r2SCAN+U predicts that NaCoTiO4 in P21/m has a net spin moment of 0.00 μB/atom.

r2SCAN predicts that Hf2Zr in Pmmm has a ΔEf of 0.00 eV atom⁻¹.